1. Ni4CuAl3 (space group P4/mmm): PET-OMat-S (machine-learned potential) bulk modulus 162 GPa
2. (11-20)-oriented ordered ZrSb0.5P0.5 surface (space group P6_3/mmc), 9.5 Å film: r2SCAN surface energy 1.60 J/m2
3. RuFeIr3 (space group C2/m): PBEsol calculated band gap 0.00 eV
4. WMoCrC3 (space group P3m1): r2SCAN formation energy -0.09 eV/atom
5. NaSr3RuO6 (space group R-3c), Rh replacing Ru, 1 in 4: r²SCAN+D3(BJ) (remark: not the ground state; doubtful) net spin moment of the cell 7 μB, largest spin moment on one atom 1.768 μB
6. GdPtSi, film with its surfaces parallel to the (110) planes, about 7 Å thick: r2SCAN work function 3.85 eV
7. (11-20)-oriented HfZr2NbN4 surface (space group R-3m), 8.0 Å film: optB88-vdW (remark: doubtful: it includes the strain energy of another functional's geometry) surface energy 2.88 J/m2
8. stannite-type Cu2HgSnSe4, In replacing Sn, 1 in 5: rev-vdW-DF2 calculated gap between filled and empty levels 0.000 eV
9. (100)-oriented ordered Cd0.5Hg0.5S surface (space group Pna2_1), 7.2 Å film: sX-LDA ionization energy 6.39 eV
10. Ag2ZnSnO4 (space group Pc): r2SCAN formation energy -1.03 eV/atom
11. RhSbSe4 (space group C2/m): r2SCAN mean electron effective mass 1.79 m_e
12. Ca2Pt7ZnP3 (space group I-4m2), Au replacing Pt (site 1 of 4), 1 in 14: HSE06 density of states within about 0.4 eV of the Fermi level 0.245 states/eV per atom
13. Cr3Si-type Mo3Pt: WC density of states within about 0.4 eV of the Fermi level 0.978 states/eV per atom
14. CsKCdPb (space group Ama2): HISS calculated widest gap near the Fermi level 0.497 eV, calculated gap between filled and empty levels 0.497 eV
15. (110)-oriented CsAu2P surface (space group Cmcm), 8.7 Å film: HSE12 calculated smallest direct gap 1.659 eV
16. lithium chloride (LiCl), film with its surfaces parallel to the (110) planes, about 12 Å thick, with Cu for the outermost Li: N12-SX calculated band gap 4.29 eV
17. ReSeTe, S replacing Se (site 1 of 2) in a sheet, 1 in 12: PBEsol (remark: doubtful) ionization energy 4.85 eV
18. Zr3WN6 (space group Cmc2_1), neutral Zr vacancy (site 1 of 2), 40-atom cell, from the pure elements: optB86b-vdW (remark: doubtful: it includes the strain energy of another functional's geometry) formation energy 12.33 eV
19. In5NP2Sb2 (space group R3m): r2SCAN formation energy -0.05 eV/atom
20. CuAg3Au4O8 (space group Pm): PBEsol+DMFT largest lasting moment of a d shell in the paramagnet 0.007 μB, largest instantaneous moment of a d shell 0.300 μB, mass enhancement of the quasiparticles 1.000
21. (100)-oriented CrIr2Rh surface (space group I-4m2), 7.5 Å film: PBEsol net magnetic moment 0.33 μB/atom
22. (10-10)-oriented La6GaSn2 surface (space group P-62m), 14.1 Å film: r2SCAN work function 2.58 eV
23. (010)-oriented CeRuSn surface (space group C2/m), 4.8 Å film: PET-OMat-S (machine-learned potential) surface energy 0.80 J/m2
24. Sr2LaTe3 (space group P-3m1): PBEsol (remark: without LO-TO splitting) highest zone-center phonon frequency 150 cm-1
25. (100)-oriented SrSiAs2O8 surface (space group C2/m), 3.9 Å film: HSE06 calculated smallest direct gap 1.107 eV
26. chalcopyrite cadmium germanium arsenide, Li replacing Ge, 10% Li: vdW-DF3-opt1 calculated gap between filled and empty levels 0.000 eV
27. (001)-oriented V11Pt surface (space group Immm), 6.2 Å film: MEAM (force field) surface energy 2.59 J/m2
28. Mn3RhN (space group P-4m2), Co replacing Rh, 1 in 8: PBEsol substitution energy 0.67 eV
29. Ti2Ru4Ni2AlSi3 (space group I4mm): PET-OMat-S (machine-learned potential) (remark: doubtful: the cell and its end members may not have kept one structure) energy of mixing from TiRu2NiAl2 and TiRu2NiSi2 in the P4mm structure -23.09 meV/atom
30. Mg4Zr5 (space group I4/mmm), (100) surface, 18.8 Å film: PBEsol surface energy 1.62 J/m2
31. ZrMoS4 (space group P-3m1), neutral S vacancy (site 3 of 4), 48-atom cell, from the pure elements: PET-OMat-S (machine-learned potential) (remark: doubtful: it includes the strain energy of another functional's geometry) formation energy 3.03 eV
32. VAlO3 (space group P21/m): vdW-DF2 (remark: not the ground state) largest spin moment on one atom 1.835 μB